Cl on O's site in amorphous InGaZnO4 of low density (5.24 g/cm³) (at an O site originally bonded to Ga at 1.82 Å, Ga at 1.89 Å, Zn at 2.03 Å) was studied in DD-PBE0 (remark: a learned potential made the glass; not checked against measurements; one site in one model), where its Fermi level, counted upwards from the conduction band minimum, at which the ion takes two electrons and parts into a neutral O vacancy and a distant ion (charge +1) equals 0.25 eV.
Within HSE06, one F atom replacing one O atom in amorphous Ga-Zn oxide (Ga:Zn atomic ratio 1:5) (where the host O had one 1.80 Å bond to Ga and two bonds to Zn of 1.89 and 1.98 Å) (remark: a learned potential made the glass; not checked against measurements; one site in one model) is found to have a Fermi level, counted upwards from the conduction band minimum, at which the ion takes two electrons and parts into a neutral O vacancy and a distant ion (charge +1) of 0.35 eV.
the O-site F dopant in amorphous InGaZnO (In/Ga/Zn = 2/1/2) (original O-site coordination: 1 Ga + 3 In at 1.82, 2.17, 2.27 and 2.31 Å, respectively) was studied in HSE06 (relaxed in HSE06) (remark: a learned potential made the glass; not checked against measurements; one site in one model), where its Fermi level, counted upwards from the conduction band minimum, at which the ion takes two electrons and parts into a neutral O vacancy and a distant ion (charge +1) equals 0.86 eV.
the O-site F dopant in amorphous InGaZnO (In/Ga/Zn = 5/1/3) (original O-site coordination: 1 Ga + 3 In at 1.88, 2.16, 2.18 and 2.23 Å, respectively) was studied in r2SCAN (remark: a learned potential made the glass; not checked against measurements; one site in one model), where its Fermi level, counted upwards from the conduction band minimum, at which the ion takes two electrons and parts into a neutral O vacancy and a distant ion (charge +1) equals 1.23 eV.
Within HSE06 (relaxed in HSE06), one Cl atom replacing one O atom in amorphous Ga-Zn oxide (Ga:Zn atomic ratio 5:1) (on a threefold-coordinated O site with Ga neighbors at 1.85, 1.85 and 1.89 Å in the pristine host) (remark: a learned potential made the glass; not checked against measurements; one site in one model; a lower form of another sort isn't counted) is found to have a Fermi level, counted upwards from the conduction band minimum, at which the ion takes two electrons and parts into a neutral O vacancy and a distant ion (charge +1) of -0.63 eV.
Within HISS, the O-site Cl dopant in amorphous InGaZnO (In/Ga/Zn = 1/1/2) (on the oxygen site formerly bound to indium at 2.04 and 2.17 Å and to zinc at 2.07 and 2.10 Å) (remark: a learned potential made the glass; not checked against measurements; one site in one model; includes a lasting rearrangement of the glass) is found to have a Fermi level, counted upwards from the conduction band minimum, at which the ion takes two electrons and parts into a neutral O vacancy and a distant ion (charge +1) of 0.50 eV.
Within HSE06 (relaxed in HSE06), the O-site Cl dopant in amorphous InGaZnO (In/Ga/Zn = 5/1/6) (on a threefold-coordinated O site with In neighbors at 2.14, 2.20 and 2.21 Å in the pristine host) (remark: a learned potential made the glass; not checked against measurements; one site in one model; includes a lasting rearrangement of the glass) is found to have a Fermi level, counted upwards from the conduction band minimum, at which the ion takes two electrons and parts into a neutral O vacancy and a distant ion (charge +1) of 0.40 eV.
the O-site Cl dopant in amorphous InGaZnO (In/Ga/Zn = 4/1/1) (original O-site coordination: 1 Zn + 3 In at 1.96, 2.09, 2.14 and 2.20 Å, respectively) was studied in DD-PBE0 (remark: a learned potential made the glass; not checked against measurements; one site in one model; includes a lasting rearrangement of the glass), where its Fermi level, counted upwards from the conduction band minimum, at which the ion takes two electrons and parts into a neutral O vacancy and a distant ion (charge +1) equals 0.47 eV.
F on O's site in amorphous In-Zn oxide (In:Zn = 1:5) (at an O site originally bonded to Zn at 2.02 Å, Zn at 2.04 Å, Zn at 2.05 Å, In at 2.30 Å) was studied in DD-PBE0 (remark: a learned potential made the glass; not checked against measurements; one site in one model), where its Fermi level, counted upwards from the conduction band minimum, at which the ion takes two electrons and parts into a neutral O vacancy and a distant ion (charge +1) equals 0.34 eV.
F on O's site in amorphous In-Zn oxide (In:Zn = 1:1) (at an O site originally bonded to In at 2.10 Å, In at 2.14 Å, In at 2.17 Å, In at 2.18 Å) was studied in r2SCAN (remark: a learned potential made the glass; not checked against measurements; one site in one model), where its Fermi level, counted upwards from the conduction band minimum, at which the ion takes two electrons and parts into a neutral O vacancy and a distant ion (charge +1) equals 0.80 eV.
Within DD-PBE0, one F atom replacing one O atom in amorphous In-Ga oxide (In:Ga atomic ratio 2:1) (mean across sites) (remark: a learned potential made the glass; not checked against measurements; the sites that gave a value needn't be typical; some of the neutral vacancies are shallow in r2SCAN, and may ionise in a larger cell) is found to have a Fermi level, counted upwards from the conduction band minimum, at which the ion takes two electrons and parts into a neutral O vacancy and a distant ion (charge +1) of 0.61 eV.
Within r2SCAN, Cl on O's site in amorphous Ga-Zn oxide (Ga:Zn = 1:2) (at an O site originally bonded to Ga at 1.89 Å, Zn at 1.96 Å, Zn at 2.01 Å, Zn at 2.02 Å) (remark: a learned potential made the glass; not checked against measurements; one site in one model) is found to have a Fermi level, counted upwards from the conduction band minimum, at which the ion takes two electrons and parts into a neutral O vacancy and a distant ion (charge +1) of 0.55 eV.
Within HISS, one F atom replacing one O atom in amorphous Ga-Zn oxide (Ga:Zn atomic ratio 2:1) (3-fold O site, pre-defect distances 1.83/1.94 Å to Ga and 2.09 Å to Zn) (remark: a learned potential made the glass; not checked against measurements; one site in one model) is found to have a Fermi level, counted upwards from the conduction band minimum, at which the ion takes two electrons and parts into a neutral O vacancy and a distant ion (charge +1) of -0.12 eV.
one F atom replacing one O atom in amorphous In-Ga oxide (In:Ga atomic ratio 1:5) (on a threefold-coordinated O site with Ga neighbors at 1.80, 1.85 and 1.95 Å in the pristine host) was studied in HSE06 (relaxed in HSE06) (remark: a learned potential made the glass; not checked against measurements; one site in one model), where its Fermi level, counted upwards from the conduction band minimum, at which the ion takes two electrons and parts into a neutral O vacancy and a distant ion (charge +1) equals -0.10 eV.
one F atom replacing one O atom in amorphous In-Ga oxide (In:Ga atomic ratio 3:1) (on a threefold-coordinated O site with In neighbors at 2.06, 2.07 and 2.10 Å in the pristine host) was studied in DD-PBE0 (remark: a learned potential made the glass; not checked against measurements; one site in one model), where its Fermi level, counted upwards from the conduction band minimum, at which the ion takes two electrons and parts into a neutral O vacancy and a distant ion (charge +1) equals 0.75 eV.
Within r2SCAN, the O-site F dopant in amorphous InGaZnO (In/Ga/Zn = 1/4/1) (3-fold O site, pre-defect distances 1.83/1.87 Å to Ga and 2.25 Å to In) (remark: a learned potential made the glass; not checked against measurements; one site in one model) is found to have a Fermi level, counted upwards from the conduction band minimum, at which the ion takes two electrons and parts into a neutral O vacancy and a distant ion (charge +1) of 0.38 eV.
the O-site Cl dopant in amorphous InGaZnO (In/Ga/Zn = 10/1/1) (on the site of a host O formerly bound to In (2.15 Å), In (2.15 Å), In (2.21 Å) and In (2.21 Å)) was studied in HSE06 (relaxed in HSE06) (remark: a learned potential made the glass; not checked against measurements; one site in one model), where its Fermi level, counted upwards from the conduction band minimum, at which the ion takes two electrons and parts into a neutral O vacancy and a distant ion (charge +1) equals -0.12 eV.
Within DD-PBE0, one Cl atom replacing one O atom in amorphous Ga-Zn oxide (Ga:Zn atomic ratio 1:1) (mean across sites) (remark: a learned potential made the glass; not checked against measurements) is found to have a Fermi level, counted upwards from the conduction band minimum, at which the ion takes two electrons and parts into a neutral O vacancy and a distant ion (charge +1) of -0.46 eV.
F on O's site in amorphous In-Zn oxide (In:Zn = 1:3) (at an O site originally bonded to Zn at 1.93 Å, Zn at 2.02 Å, Zn at 2.03 Å, In at 2.11 Å) was studied in HSE06 (remark: a learned potential made the glass; not checked against measurements; one site in one model), where its Fermi level, counted upwards from the conduction band minimum, at which the ion takes two electrons and parts into a neutral O vacancy and a distant ion (charge +1) equals 0.73 eV.
one F atom replacing one O atom in amorphous In-Ga oxide (In:Ga atomic ratio 1:2) (in place of an O atom that was bonded to two Ga (1.89, 2.10 Å) and two In (2.21, 2.24 Å)) was studied in HISS (remark: a learned potential made the glass; not checked against measurements; one site in one model; may include the glass's own relaxation), where its Fermi level, counted upwards from the conduction band minimum, at which the ion takes two electrons and parts into a neutral O vacancy and a distant ion (charge +1) equals 0.23 eV.
Within HSE06, the O-site F dopant in amorphous InGaZnO (In/Ga/Zn = 2/1/1) (original O-site coordination: 1 Zn + 3 In at 1.97, 2.16, 2.18 and 2.26 Å, respectively) (remark: a learned potential made the glass; not checked against measurements; one site in one model) is found to have a Fermi level, counted upwards from the conduction band minimum, at which the ion takes two electrons and parts into a neutral O vacancy and a distant ion (charge +1) of 0.81 eV.